hybrid DFT (HSE06) predicts that B32 Hf2 Lu6 Re3 V5 [Pm] (remark: the magnetic order is undecided) has a net magnetization of 0.00 μ_B/atom. r2SCAN+rVV10 predicts that gallium antimonate [P-42₁m] has a net magnetization of 0.00 μ_B/atom. r2SCAN+rVV10 gives ordered In₀.₅Ga₀.₅S [P6₃mc] a net magnetization of 0.00 μ_B/atom. r2SCAN+rVV10 gives B3 Re2 [R-3m] a net magnetization of 0.00 μ_B/atom. DFT (r2SCAN) predicts that CoPTe [P213] has a net magnetization of 0.00 μ_B/atom. r2SCAN+rVV10 gives Ge1 In3 O6 [Ia-3] a net magnetization of 0.00 μ_B/atom. r2SCAN+rVV10 gives Mg1 Te5 [C2] a net magnetization of 0.00 μ_B/atom. DFT (r2SCAN) predicts that Sb1 Ta7 [F4₁32] has a net magnetization of 0.00 μ_B/atom. r2SCAN+rVV10 predicts that ordered Sn₀.₅Ge₀.₅Br₄ [F-43m] has a net magnetization of 0.00 μ_B/atom. DFT (r2SCAN) gives La6Cu7ScO14 [R-3] a net magnetization of 0.00 μ_B/atom. r2SCAN+rVV10 predicts that Ag3 Si1 Te3 [R-3] has a net magnetization of 0.00 μ_B/atom. hybrid DFT (HSE06) gives Br1 Cu1 Pb4 Se4 [P3m1] a net magnetization of 0.00 μ_B/atom.